DFT results

TiMo2Au in P4/nmm by r2SCAN -> ΔHf -0.27 eV/atom
Al7Ge33 in P-3 by r2SCAN -> ΔHf 0.05 eV/atom
KSc2Ta2N5 in R-3m, #166 by r2SCAN+rVV10 -> ΔHf -1.61 eV/atom
LiAlB8 in Pmn21, #31 by r2SCAN -> ΔHf -0.13 eV/atom